{"formula": "Pt2In3", "sg": "P-3m1", "xc": "HSE06", "atomic volume [Å^3/atom]": 20.1}
{"formula": "LuScTa2O8", "sg": "P2, No. 3", "xc": "SevenNet-l3i5 (machine-learned potential)", "atomic volume [Å^3/atom]": 12.3}
{"formula": "LiAuH2", "sg": "R-3m, No. 166", "xc": "GW (G0W0@r2SCAN)", "calculated minimum vertical band gap [eV]": 1.129}
{"formula": "C12H8O4S4", "sg": "C222_1, No. 20", "case": "(001) biaxial strain, ε_∥ = +2.4%, ε_⊥ = 0", "xc": "r2SCAN+D3(BJ)", "mean nearest-neighbor separation [angstrom]": 1.263, "shortest O–neighbor distance in the first coordination shell [angstrom]": 0.973, "maximum distance from O to its first-shell neighbors [angstrom]": 1.449}